Computed values

| Formula | Case | Functional | Remark | Result |
|---|---|---|---|---|
| polar orthorhombic (Pca21) Hf0.5Zr0.5O2 with Sn on 6.25% of the cation sites | (111) film at +2% biaxial strain, one quasi-random Hf15Zr15Sn2O64 cell, uniform polarization reversal through the tetragonal structure | GGA-PBEsol | not checked against measurements | switching barrier Eb 44.0 meV per formula unit; relative energy of the reversed state (initial state = 0, dopants not redistributed) 3.9 meV per formula unit; half the switched polarization along c 46.0 μC cm⁻² |
| thermal ALD of Ru on Ru(0001) using RuH2(PF3)4 and O2 | doses: 10 Pa for 2 s then 100 Pa for 10 s, with 5 s purges | a mean-field microkinetic model on r2SCAN+rVV10//rev-vdW-DF2 (worse than guessing on published processes) | this model missed its lab check; unlimited, CVD-like growth from an endless supply of gas; not yet steady | net Ru GPC at 100 °C 0.55 atoms/nm²; net Ru GPC at 200 °C 0.75 atoms/nm² |
| non-crystalline In–Ga–Zn oxide with [In]:[Ga]:[Zn] = 1:4:1 | Ga atom (neighbours O at 1.85, 1.95, 1.97 and 2.22 Å; H at 1.57 Å; nearest metal Ga at 3.10 Å; 1.57 Å from the defect) at interstitial H (charge -1; as H on metal; nearest metals Ga at 1.6 Å, Zn at 2.4 Å, Ga at 2.8 Å, Zn at 2.9 Å and Ga at 3.0 Å) | r²SCAN | such values missed their lab check; a learned potential made the glass; usually not the lowest form at this charge | ⁷¹Ga quadrupolar coupling constant C_Q -26.5 MHz; quadrupolar asymmetry 0.34 |
| Si0.5Ge0.5(100), with OH on each dimer's Si and H on its Ge, on alternate sides of the row | etch step (*GeH)(*Si)2Si(OH) + H2O(g) → (*Si)2Si(OH)2 + *GeH2 (H2O breaking the Si-Ge dimer bond), at a site where one Si atom starts bonded to O at 1.66, Si at 2.35, Si at 2.37, Ge at 2.47 Å, 1.22 nm² cell | transition-state theory on RPBE//r2SCAN+rVV10 | r2SCAN+rVV10 missed its lab check on barriers; one random arrangement of the alloy | log10 of the reaction rate per free site (s⁻¹) from the gas at 1 Torr and 25 °C -19.2; log10 of the reaction rate per free site (s⁻¹) from the gas at 1 Torr and 250 °C -10.0; log10 of the reaction rate per free site (s⁻¹) from the gas at 1 Torr and 600 °C -5.0; log10(k/s⁻¹) from the adsorbed state at 25 °C -11.2 |
| non-crystalline In2O3 | O atom (neighbours In at 2.01 Å (which has 6 O), In at 2.10 Å (5 O), In at 2.14 Å (6 O)), defect-free, quenched sample 5, 1 eV broadening, energy scale calibrated to ZnO's measured peak | LAK with a full core hole on r2SCAN geometries | such values missed their lab check; a learned potential made the glass | photon energy at which the O K-edge absorption cross section first reaches 0.25 Mb 531.43 eV; intensity-weighted mean energy of the O K-edge absorption (528–548 eV) 538.15 eV; O K-edge NEXAFS peak position (1st of 2) 533.7 eV; hν at the 2nd of 2 O K-edge absorption maxima 536.0 eV |
| Ga-Zn-O in the amorphous phase (Ga:Zn at. ratio 1:5) | Zn atom (bonded to 3 O; to 4 O without the defect; 2.83 Å from the defect) at an O vacancy holding one H (charge +1; as H on metal; the missing O was bonded to 1 Ga and 3 Zn; nearest metals Ga at 1.8 Å, Zn at 2.1 Å, Zn at 2.6 Å, Zn at 2.8 Å and Ga at 3.2 Å) | LAK on r2SCAN geometries | such values missed their lab check; a learned potential made the glass | C_Q(⁶⁷Zn) 60.0 MHz |
| non-crystalline In–Ga–Zn oxide with [In]:[Ga]:[Zn] = 5:1:3 | O atom (bonded to 3 In; 3.56 Å from the defect) at interstitial H (charge -1; as a hydroxyl; nearest metals Zn at 2.3 Å, Zn at 2.4 Å, In at 2.5 Å, Zn at 2.7 Å and Ga at 2.8 Å) | r²SCAN | such values missed their lab check; a learned potential made the glass; the structure isn't a minimum in HSE06; it may ionize in a larger cell; metals trap two of the electrons, and in HSE06 such forms are almost never as stable as charge +1; includes a lasting rearrangement of the glass | ¹⁷O QCC (C_Q) 4.53 MHz; quadrupolar asymmetry 0.28 |
| one H₂O added to a-Ga-Zn-O (Ga:Zn = 5:1), either as a molecule or as 2 OH | at a site beside a void where it rests at charge 0 as a whole molecule, with O bonded to Ga at 2.05 Å | r²SCAN | a learned potential made the glass; not checked against measurements, and a related check on crystals missed; one site in one model; includes a lasting rearrangement of the glass | energy of the dissociated state (two OH groups) relative to the molecular state 0.35 eV |
| glassy Sc2O3 | one N2 molecule, at one cell's bottleneck, in a ring of 5 Sc and 5 O atoms, centred 1.62 Å from the nearest atom of the undisturbed glass, closest contact N to O 2.15 Å | r2SCAN+rVV10 | not checked against measurements; a learned potential made the glass; bonds of the glass change; for the intact gas, which may also react with the glass; the gas is partly an ion, which semilocal DFT favours; a lower path may be missing | permeation barrier (highest point on the lowest-barrier path through the glass, relative to the free gas) 4.12 eV; diffusion energy barrier ΔE_diff (top of the easiest pathway through the glass, with the lowest-energy site as zero) 3.07 eV; ZPE correction to the permeation barrier 0.07 eV |
| In-Zn-O in the amorphous phase (In:Zn at. ratio 1:3) | O atom (neighbours Zn at 1.94 Å (which has 4 O), Zn at 1.96 Å (4 O), Zn at 2.01 Å (4 O), Zn at 2.01 Å (3 O); 2.4 Å from the defect) at an O vacancy (charge 0; the missing O was bonded to 2 In and 1 Zn; nearest metals Zn at 1.2 Å, In at 1.9 Å, In at 2.1 Å, Zn at 3.2 Å and Zn at 3.4 Å), 1 eV broadening, energy scale calibrated to ZnO's measured peak | LAK with a full core hole on r2SCAN geometries | such values missed their lab check; a learned potential made the glass | photon energy at which the O K-edge absorption cross section first reaches 0.25 Mb 532.10 eV; intensity-weighted mean energy of the O K-edge absorption (528–548 eV) 538.81 eV; O K-edge NEXAFS peak position (1st of 4) 534.4 eV; hν at the 2nd of 4 O K-edge absorption maxima 537.5 eV; energy of the 3rd of 4 absorption maxima at the oxygen K edge 543.5 eV; O K-edge XANES peak energy (peak 4 of 4) 546.5 eV |
| reaction Ta(NH3)Cp2* → Ta(NH2)Cp2* + H* on N-terminated ε-TaN(10-11) | - | rev-vdW-DF2 | - | length of the breaking N-H bond in the transition state 1.40 Å; rigid-slab imaginary frequency at the first-order saddle point, given as a positive number 1441 1/cm; Bader charge on the adsorbate in the transition state (net) -1.02 e; zero-point energy correction to the forward activation energy -0.17 eV |
| initially bare HfN(100), after adsorbing 9.8 F per nm² | reaction HF(g) → F(surface) + 1/2 H2(g), 0.81 nm² cell | RPBE//r2SCAN+rVV10 | not checked against measurements; a rebuilt layer, which a real surface needn't reach; r2SCAN+rVV10's magnetism here may be an artefact | mean ΔE_rxn from zero up to this coverage -1.99 eV |
| α-cristobalite SiO2(101) slab with 4.9 single Si–OH groups per square nanometer of surface | reaction O-GeH3* + H2O → O-GeH2(OH)* + H2 (co-reactant's ligand exchange; following O-H* + Ge2H6 → O-GeH3* + GeH4; the grafted Ge is bonded to one O of the surface; GeH3 = germyl), 1.63 nm² cell | HSE06-D3(BJ)//r2SCAN+rVV10 | not checked against measurements | binding energy of the reactant to the surface (negative if bound) -0.69 eV; energy of the separated products relative to the separated reactants -0.49 eV; ΔE (separated reactants → adsorbed products, before desorption) -0.60 eV; ΔE for desorption of the volatile product 0.11 eV |
| amorphous InGaZnO4 with 6.9 OH groups/nm² | O atom (in C6H14O2Ti; bonded to C and Ti; one of 2 alike) of the adsorbed product of the step O-H* + O-Ti(OiPr)3* → (O)2Ti(OiPr)2* + iPrOH (earlier: Ti(OiPr)4 binds at O-H and loses OiPr as iPrOH), coverage 0.86 per nm² | HSE06 ΔSCF on r2SCAN+rVV10 geometries | not checked against measurements; one small patch, and a learned potential made the glass; the surface is metastable, as it has a lower form; the product may have lower forms | O 1s core-level shift (CLS) vs. O bonded to C and Ti in gas-phase Ti(OiPr)4 -0.49 eV |
| Pb-doped SrTiO3 perovskite (4 Pb replacing Sr per 8 f.u.) | one quasi-random cell, stress-free, space group P42mc, pseudocubic axes a ≤ b ≤ c, single domain at 0 K and fixed strain | r2SCAN+rVV10 with PBEsol's Born charges and ε∞ | this method missed its lab check; the cell is polar, so this may be a frozen ferroelectric's response; omits the quantum motion that keeps real SrTiO3 non-polar | large-signal εr (E ∥ b, ±1 MV/cm) 165; induced polarization ΔP along b at E = 1 MV/cm 14.49 μC cm⁻²; stored energy density at 1 MV/cm along the b axis 6.82 J/cm³ |
| amorphous Ga-Zn oxide (Ga:Zn = 2:1) | Ga atom (bonded to 5 O; 3.42 Å from the defect) at an O vacancy holding two H (charge 0; as two H on metals; the missing O was bonded to 2 Ga and 2 Zn; nearest metals Ga at 2.2 Å, Ga at 2.4 Å, Zn at 2.5 Å, Zn at 2.6 Å and Ga at 3.6 Å) | r²SCAN | not checked against measurements; a learned potential made the glass; with the core hole its sign may differ | initial-state ΔBE(Ga 1s) vs. the Ga mean in the defect-free film 0.09 eV; Ga 1s binding energy shift in the initial-state approximation, relative to the same atom without the defect 0.02 eV |